We ran PBE+D3(BJ) on a freestanding sheet of In2SSe (space group R3m, No. 160) (4-layer) (remark: doubtful) and found that its ionization energy is 5.32 eV.
When Se-site As (As_{Se}) (site 3 of 4) in HfS2Se4Zr2 (space group P3m1, No. 156) (substituted fraction x = 1/16) is calculated with PBE+D3(BJ), the substitution energy is 2.08 eV.
Experiment gives CaF2 (Fm-3m) a surface energy of 0.45 J/m² (experimental). We ran GGA-PBE on the calcium fluoride (010) surface (space group Pmc21, No. 26) (16.7-Å-thick slab) and found that its γ_surf is 0.64 J/m².
When C-site N (N_{C}) (next to 6 Ta) in C5NbTa4 (space group I4/mmm, No. 139) (20% N-doped) is calculated with GGA-PBE, the density of states within about 0.4 eV of the Fermi energy is 0.343 states/eV per atom.
We ran rev-vdW-DF2 on GeSb2Se4 (space group R3m, No. 160) and found that its average volume per atom is 26.0 Å3/atom.
When the GdLi (110) surface (space group Pm-3m, No. 221) (5.2-Å-thick slab) is calculated with GGA-PBE, the maximum local spin moment is 7.144 μ_B.
We ran GGA-PBEsol on Au3CuPb2Zr3 (space group P-62m, No. 189) and found that its ΔEf is -0.25 eV/atom.
When the MnP-type platinum silicide (010) surface (5.4-Å-thick slab) is calculated with r2SCAN+rVV10, the density of states within about 0.4 eV of the Fermi energy is 0.401 states/eV per atom.
When the (001) surface of diamond cubic Si (space group Fd-3m) (21.7 Å film, hydrogen-capped) is calculated with GGA-PBEsol, the distance between the slab's top and bottom atomic planes, not counting H is 20.32 Å and the closest contact distance among atoms other than hydrogen is 2.341 Å.
We ran r²SCAN on a neutral missing Zn atom (v_{Zn}) in LaTh3Zn2 (space group Fmm2, No. 42) (supercell of 24 atoms) and found that its density of states within about 0.4 eV of the Fermi energy is 1.116 states/eV per atom.
When In2PBr (space group Pmn21) is calculated with PBEsol+D3(BJ), the softest optical mode frequency at q = 0 (negative if unstable) is 33.75 cm-1.
When a neutral missing Ag atom (v_{Ag}) in AgAu (space group R-3m, No. 166) (32-site supercell, μ_Au at the Au-rich limit) is calculated with PET-OMAD-S (machine-learned potential), the defect formation energy is 0.72 eV.
When a freestanding sheet of zinc chloride (space group P42/nmc, No. 137) (5-layer) is calculated with HSE06@PBE, the calculated smallest valence-to-conduction band gap at the same k-point is 5.345 eV.
We ran HSE06@PBE on a freestanding sheet of BiSbTe3 (space group P2/m, No. 10) (2-layer) and found that its calculated smallest valence-to-conduction band gap at the same k-point is 0.732 eV.
We ran PBE+D3(BJ) on vanadium-site Nb (Nb_{V}) in MoS4V (space group P-6m2, No. 187) (substituted fraction x = 1/4) and found that its unit-cell edge length a is 3.165 Å, its unit cell dimension c is 11.86 Å, its average distance from the dopant site to its 6 nearest neighbors is 2.424 Å and its atomic volume change ΔΩ/Ω0 is 1.796 %.
When MoS10Ta4 (space group Cm, No. 8) is calculated with LDA, the calculated band gap Eg is 0.00 eV.
We ran r²SCAN on a neutral Ge vacancy (next to 3 Ge and 1 Si) in SiGe (space group Ama2) (32-atom cell, Ge-rich) (remark: doubtful) and found that its defect formation energy is 3.00 eV.
We ran GGA-PBE on Li-site Ag (Ag_{Li}) in beta-lithium aluminide (substituted fraction x = 1/16) and found that its density of states within about 0.4 eV of the Fermi energy is 0.182 states/eV per atom.
We ran r2SCAN+rVV10 on a freestanding sheet of chromium silicon telluride (space group R-3, No. 148) (2-layer) and found that its hole effective mass mh* harmonically averaged over directions is 0.260 m_e and its maximum local spin moment is 3.298 μ_B.
We ran r2SCAN+D3(BJ) on stibnite-type BiSbSe3 and found that its unit-cell edge length a is 11.88 Å, its b lattice parameter is 4.060 Å and its unit cell dimension c is 11.56 Å.
When neutral interstitial La (La_{i}) in In9La2Mg (space group P-3m1, No. 164) (supercell of 36 atoms) is calculated with r²SCAN, the largest displacement magnitude among host-lattice atoms is 3.786 Å.
We ran GGA-PBE on IrMn (space group P4/mmm, No. 123) (remark: doubtful) and found that its net magnetic moment μ is 0.54 μ_B/atom.
Experiment gives GaP (F-43m) a surface energy of 2.6 J/m² (single crystal, (100) face, indentation bend fracture). When the gallium phosphide (0001) surface (space group R-3m, No. 166) (18.9-Å-thick slab) is calculated with r2SCAN+D3(BJ) (remark: doubtful: it includes the strain energy of another functional's geometry), the γ_surf is 1.92 J/m².
We ran mBJ on HfO8SiZr2 (space group I-4, No. 82) and found that its calculated max. energy gap near EF is 5.259 eV and its calculated electronic gap between occupied and empty levels is 5.259 eV.
We ran GGA-PBE on a neutral W-on-Mo antisite (W_{Mo}) in MoSi4W (space group C2/m, No. 12) (supercell of 36 atoms) and found that its density of states within about 0.4 eV of the Fermi energy is 0.119 states/eV per atom.
When the LaNi2P2 (100) surface (space group I4/mmm, No. 139) (6.0-Å-thick slab) is calculated with GGA-PBE, the density of states within about 0.2 eV of the Fermi energy is 0.817 states/eV per atom.
We ran PBE+D3(BJ) on a freestanding sheet of SeTeW (space group R3m, No. 160) (2-layer) (remark: doubtful) and found that its ionization energy is 4.08 eV.
We ran GGA-PBE on the AgCuGeSe3 (010) surface (space group Cm, No. 8) (8.2-Å-thick slab) and found that its ionization energy is 5.21 eV.
We ran r2SCAN+SOC on Mo2Ta (space group Fmmm, No. 69) (remark: doubtful: it includes the strain energy of another functional's geometry) and found that its ΔEf is -0.09 eV/atom.
Experiment gives GaSe (P63/mmc) a band gap of 2.09 eV (hexagonal). We ran HSE06@PBE on β-gallium selenide and found that its calculated band gap Eg is 1.56 eV.
When Ta6C2N (space group P312) is calculated with GGA-PBEsol, the longitudinal sound speed in the polycrystalline material is 5.660 km/s, the speed of sound (shear waves, polycrystal) is 3.138 km/s and the Debye temperature from elastic wave velocities is 438.0 K.
We ran GGA-PBE on CN2Nb2V (space group I4/mmm, No. 139) and found that its unit-cell edge length a is 3.066 Å and its unit cell dimension c is 13.35 Å.